First-principles data

tetragonal tribarium silicate (space group I4/mcm, tetragonal), n-type carriers
functional: HSE06 with spin–orbit coupling
maximum PF/τ at room temperature: 17 ×10¹⁰ W/(m K² s)
maximum PF/τ at 600 K: 31 ×10¹⁰ W/(m K² s)
maximum PF/τ at 900 K: 39 ×10¹⁰ W/(m K² s)

hexagonal LiN3·H2O (space group P63/mcm, hexagonal), n-type carriers
functional: HSE06 with spin–orbit coupling
maximum PF/τ at room temperature: 8.0 ×10¹⁰ W/(m K² s)
maximum PF/τ at 600 K: 20 ×10¹⁰ W/(m K² s)
maximum PF/τ at 900 K: 26 ×10¹⁰ W/(m K² s)

cubic AsAuBa2 (space group Fm-3m, cubic), hole-type charge carriers
functional: HSE06 with spin–orbit coupling
peak relaxation-time-normalized power factor at room temperature with S at least 100 μV K⁻¹ in absolute value: 23 ×10¹⁰ W/(m K² s)

orthorhombic antimony sulfobromide (space group Pnma, orthorhombic), hole-type charge carriers
functional: HSE06 with spin–orbit coupling
peak relaxation-time-normalized power factor at room temperature with S at least 100 μV K⁻¹ in absolute value: 8.6 ×10¹⁰ W/(m K² s)

tetragonal silver phosphate (space group I-42m, tetragonal), n-type carriers
functional: r²SCAN with spin–orbit coupling
remark: The undoped crystal's own electrons and holes change the coefficient by 10 μV/K or more up to 10¹⁸ per cm³ at 600 K and up to 10¹⁹ at 900 K, and the second set's often at heavier doping and lower temperature too. Those values hang on the gap, and on giving electrons and holes the same relaxation time. r2SCAN usually makes a gap too narrow. HSE06 gives these bands a gap of 1.64 eV
maximum PF/τ at room temperature: 2.6 ×10¹⁰ W/(m K² s)
maximum PF/τ at 600 K: 7.2 ×10¹⁰ W/(m K² s)
maximum PF/τ at 900 K: 13 ×10¹⁰ W/(m K² s)

monoclinic Al2As3In (space group Cc, monoclinic), hole-type charge carriers
functional: HSE06 with spin–orbit coupling
maximum PF/τ at room temperature: 9.0 ×10¹⁰ W/(m K² s)
maximum PF/τ at 600 K: 31 ×10¹⁰ W/(m K² s)
maximum PF/τ at 900 K: 57 ×10¹⁰ W/(m K² s)

α-NaFeO2-type BiKSe2, hole-type charge carriers
functional: HSE06 with spin–orbit coupling
maximum PF/τ at room temperature: 49 ×10¹⁰ W/(m K² s)
maximum PF/τ at 600 K: 78 ×10¹⁰ W/(m K² s)
maximum PF/τ at 900 K: 87 ×10¹⁰ W/(m K² s)

L12 Al3Ho, hole-type charge carriers
functional: r²SCAN with spin–orbit coupling
remark: The undoped crystal's own electrons and holes change the coefficient by 10 μV/K or more up to 10²¹ per cm³ at 300 K, up to 10²¹ at 600 K and up to 10²¹ at 900 K, and the second set's often at heavier doping and lower temperature too. Those values, of which some even have their sign reversed, hang on the overlap, and on giving electrons and holes the same relaxation time. r2SCAN can close a real gap. In the DFT code and without spin-orbit coupling, HSE06 gives these bands no gap
maximum PF/τ at room temperature: 0.0028 ×10¹⁰ W/(m K² s)

monoclinic lithium propionate (space group P21/c, monoclinic), n-type carriers
functional: HSE06 with spin–orbit coupling
maximum PF/τ at room temperature: 5.6 ×10¹⁰ W/(m K² s)
maximum PF/τ at 600 K: 9.2 ×10¹⁰ W/(m K² s)
maximum PF/τ at 900 K: 12 ×10¹⁰ W/(m K² s)

monoclinic AsBiIr (space group P21/c, monoclinic), n-type carriers
functional: HSE06 with spin–orbit coupling
maximum PF/τ at room temperature: 7.4 ×10¹⁰ W/(m K² s)
maximum PF/τ at 600 K: 23 ×10¹⁰ W/(m K² s)
maximum PF/τ at 900 K: 42 ×10¹⁰ W/(m K² s)

Ca2MgTeO6 (space group P21/c), holes
functional: HSE06 with spin–orbit coupling
maximum PF/τ at room temperature: 14 ×10¹⁰ W/(m K² s)
maximum PF/τ at 600 K: 17 ×10¹⁰ W/(m K² s)
maximum PF/τ at 900 K: 18 ×10¹⁰ W/(m K² s)

Sb2Te2Se (space group R3m), electrons
functional: HSE06 with spin–orbit coupling
maximum PF/τ at room temperature: 20 ×10¹⁰ W/(m K² s)
maximum PF/τ at 600 K: 54 ×10¹⁰ W/(m K² s)
maximum PF/τ at 900 K: 89 ×10¹⁰ W/(m K² s)